Compound & Case & Theory & Remark & Result \\
\hline
a free-standing (101) film of 5 cation layers cut from tetragonal (P42/nmc) HfO2 & indexed on a 3.6 × 3.6 × 5.2 Å cell, with 2 × (O replaced by 2 F) on each face per 45 Å² cell & one-shot HSE06 on r2SCAN+rVV10 orbitals and geometries & not checked against measurements; it may have no barrier to the lower form; only metastable & γ_surf (mean of both faces, relative to the crystal and free HF and H2O at 0 K) -0.31 J m-2; E_rel w.r.t. bulk monoclinic P21/c, HF(g) and H2O(g) at 0 K 69.8 meV per cation; total-energy change per oxygen atom of the bare film replaced by 2 F, with uptake of HF and release of H2O (exothermic if negative) -2.106 eV; ionisation energy minus that of the adsorbate-free film (taken from the bulk valence band edge, mean of both sides) 1.54 eV \\
freestanding (-101)-oriented monoclinic ZrO2 (P21/c) thin film with a thickness of 8 cation layers & HF coverage of 3 per 35 Å² on each side & r2SCAN on r2SCAN+rVV10 geometries & not checked against measurements & γ_surf (mean of both faces, relative to the crystal and free HF at 0 K) -1.06 J m-2; energy with respect to the bulk monoclinic (P21/c) phase and isolated HF at 0 K -291.4 meV per cation; E_ads per HF on the clean slab (negative if exothermic) -1.856 eV \\
freestanding (001)-oriented monoclinic Hf0.5Zr0.5O2 (P21/c) thin film with a thickness of 5 cation layers & alternating Hf/Zr atomic layers, clean surfaces & r2SCAN+rVV10 & not checked against measurements & γ_surf (mean of both faces) 1.92 J m-2; energy above the bulk monoclinic (P21/c) polymorph 636.4 meV per cation; energy of the parent bulk crystal relative to the bulk monoclinic (P21/c) phase 0.4 meV per cation; abs(E_vac(top face) − E_vac(bottom face)) 0.06 eV \\